First-principles data

MgTi2O4 [No. 141]
functional: optPBE-vdW
DOS near EF (about ±0.4 eV): 0.611 states/eV per atom
spin polarization near the Fermi level: 19.12 %
largest single-site spin moment (m_max): 0.335 μB

WCo4NiSi9 [No. 160], neutral interstitial nickel, 45-atom supercell
functional: AM05
DOS near EF (about ±0.4 eV): 0.330 states/eV per atom

La2Ni3RhGe4 [No. 21]
functional: GGA-PBEsol
DOS near EF (about ±0.4 eV): 0.619 states/eV per atom

Mg3Y3PtCuZn [No. 143], neutral magnesium-site vacancy, 27-atom supercell
functional: r²SCAN
DOS near EF (about ±0.4 eV): 0.750 states/eV per atom

Ca4In2Ga2P3N [No. 107]
functional: r²SCAN
remark: doubtful
DOS near EF (about ±0.4 eV): 0.232 states/eV per atom

Ta3V2CN4 [No. 187], zirconium at the tantalum position (site 1 of 2), 1/12 substitution
functional: r²SCAN+D3(BJ)
DOS near EF (about ±0.4 eV): 0.429 states/eV per atom

IrB3 [No. 187], neutral boron-site vacancy (6-fold site), 72-atom supercell
functional: vdW-DF-cx
DOS near EF (about ±0.4 eV): 0.412 states/eV per atom

Ti2CSb [No. 166], nitrogen at the carbon position, 1/7 substitution
functional: HSEsol
DOS near EF (about ±0.4 eV): 0.627 states/eV per atom